Computed values

We ran MN15-L on Al1 As3 B2 [P63mc, No. 186] and found that its calculated E_g (direct) is 1.289 eV.
We ran HSE06 on Cs3Ag2Cl3IBr [I-4m2] and found that its calculated E_g (direct) is 3.779 eV.
We ran M06-2X on MoS3 (molybdenum trisulfide) [Pnma, No. 62] and found that its calculated E_g (direct) is 3.938 eV.
When Rb2CaMgBi2 intermetallic [P-4m2, No. 115] is calculated with HSE06, the calculated E_g (direct) is 1.098 eV, the m_h* (harmonic average over directions) is 0.679 mₑ, the shear modulus (VRH average) is 10.69 GPa, the Young's modulus (Voigt–Reuss–Hill average) is 26.70 GPa, the elastic stiffness constant C11 is 37.78 GPa and the elastic stiffness constant C12 is 6.21 GPa.
We ran evGW0@r2SCAN on Be1 Cd1 Mg3 Se1 Te4 [Cm, No. 8] and found that its calculated E_g (direct) is 2.817 eV.
When the copper cobalt tin selenide CuCoSnSe4 [Imma, No. 74] (+2% biaxial strain in the (001) plane) is calculated with HSE06, the calculated E_g (direct) is 0.850 eV, the strain energy is 5.699 meV/atom and the average in-plane normal stress (+ tensile, − compressive) is 2.123 GPa.
We ran GW (G0W0@HSE06) on Li2BaSiO4 (lithium barium orthosilicate) [I-42m, No. 121] (+2% biaxial strain in the (100) plane, other dimensions held) and found that its calculated E_g (direct) is 7.387 eV and its median optical excitation energy is 13.67 eV.
We ran HSE06 on Mg2 Pb2 S1 Se3 [P3m1, No. 156] (on the lattice of Pb2Cd2SSe3) and found that its calculated E_g (direct) is 2.325 eV and its m_h* (harmonic average over directions) is 0.612 mₑ.
We ran HSE06 on Pb3O4 (red lead) [P42/mbc, No. 135] (-3.6% uniaxial strain along [110]) and found that its calculated E_g (direct) is 2.072 eV.
We ran PBEsol on Al1 Ga5 P2 Sb4 [C2, No. 5] (-0.8% biaxial strain in the (001) plane) and found that its calculated E_g (direct) is 0.544 eV.
When Al3 As6 Ga4 P1 [R3m, No. 160] (on the lattice of In4Al3PAs6) is calculated with HSE06, the calculated E_g (direct) is 0.876 eV.
When the niobium molybdenum oxide Nb2MoO8 [Cmm2, No. 35] (-3.6% uniaxial strain along [010]) is calculated with PBEsol, the calculated E_g (direct) is 1.837 eV.
We ran rev-vdW-DF2 on C4H3OsO4P [Cc, No. 9] (on the lattice of C4H3FeO4P) and found that its calculated E_g (direct) is 3.077 eV.
We ran r2SCAN on C13H6F3I2N [P212121, No. 19] (at 4 GPa) and found that its calculated E_g (direct) is 2.006 eV.
When Hg4 S3 Te3 Zn2 [P3m1, No. 156] (at 3 GPa) is calculated with B3LYP, the calculated E_g (direct) is 0.608 eV.
We ran HSE06 on Na6Si2O7 (sodium pyrosilicate) [P2/c, No. 13] (+2% biaxial strain in the (001) plane, other dimensions held) and found that its calculated E_g (direct) is 4.943 eV.
When the barium tantalum oxide Ba4Ta2O9 [P63/m, No. 176] (-1.2% uniaxial strain along [1-100]) is calculated with PBEsol, the calculated E_g (direct) is 4.120 eV.
When Mo1 N4 Na2 Si1 [I-4, No. 82] (+3% biaxial strain in the (001) plane) is calculated with mTASK, the calculated E_g (direct) is 3.484 eV.
We ran r2SCAN on Ag2 Cd1 S2 Se2 Si1 [C2, No. 5] and found that its calculated E_g (direct) is 1.225 eV.
We ran HSE06+D3(BJ) on Pt1 S3 Se3 Zr2 [R3, No. 146] (on the lattice of HfZr2S3Se3) and found that its calculated E_g (direct) is 1.947 eV and its median optical excitation energy is 4.004 eV.
When the calcium magnesium germanide CaMgGe [P-62m, No. 189] (+2.4% uniaxial strain along [0001], other dimensions held) is calculated with HSE06, the calculated E_g (direct) is 0.151 eV and the median optical excitation energy is 2.413 eV.
When the strontium zirconium titanium oxide Sr2ZrTiO6 [P4mm, No. 99] is calculated with HSE06, the calculated E_g (direct) is 3.892 eV.
We ran HSE06 on Ac2 Hf1 N2 S2 [I4/mmm, No. 139] (+3% uniaxial strain along [001], other dimensions held) and found that its calculated E_g (direct) is 2.067 eV, its m_h* (harmonic average over directions) is 0.378 mₑ, its strain energy is 7.470 meV/atom and its longitudinal stress in uniaxial tension (+) or compression (−) is 3.735 GPa.
When ordered Ta1.5Nb0.5O3 [P-1, No. 2] (-1.2% uniaxial strain along [100]) is calculated with HSE06, the calculated E_g (direct) is 0.995 eV.
When the barium zinc fluoride Ba2ZnF6 [I4/mmm, No. 139] (-1% biaxial strain in the (110) plane) is calculated with HSE06, the calculated E_g (direct) is 8.050 eV, the strain energy is 1.044 meV/atom and the average in-plane normal stress (+ tensile, − compressive) is -0.852 GPa.
When Cl (chlorine) [Cmce, No. 64] (at 6 GPa) is calculated with GW (G0W0@HSE06), the calculated E_g (direct) is 5.769 eV.
We ran HSE06+D3(BJ) on Hf1 S1 Se2 Te1 Ti1 [Pm, No. 6] (+4.5% shear strain between [001] and [010]) (remark: doubtful: the cells may differ in a second way, such as a distortion that only some of them made, so their differences needn't come from the stated change) and found that its calculated E_g (direct) is 0.829 eV.
When the strontium hafnium titanium oxide Sr4Hf3TiO11 [Pm, No. 6] is calculated with HSE06 (remark: doubtful), the calculated E_g (direct) is 1.073 eV.
When Li2InGaSe2Te2 [P1] is calculated with HSE06, the calculated E_g (direct) is 1.169 eV.
When Al3 As6 B1 Ga2 [Cm, No. 8] (+2.4% biaxial strain in the (010) plane) is calculated with M08-SO, the calculated E_g (direct) is 3.327 eV.
When Mg1 Pb3 S2 Se1 Te1 [P1, No. 1] (at 1 GPa) is calculated with HSE06, the calculated E_g (direct) is 1.591 eV and the m_h* (harmonic average over directions) is 0.259 mₑ.
We ran HSEsol on Al1 Po2 Tl1 [I4/mcm, No. 140] (+3% biaxial strain in the (001) plane) and found that its calculated E_g (direct) is 0.607 eV and its median optical excitation energy is 3.422 eV.